compound, space group, theory, remark, RPA energy release (−ΔE) for the N₂ uptake reaction [eV per molecule]
tantalum germanide Ta₃Ge, "I4̄, #82", "the RPA on a reaction (on r2SCAN's orbitals, with some energies from r2SCAN)", from its rivals, 5.37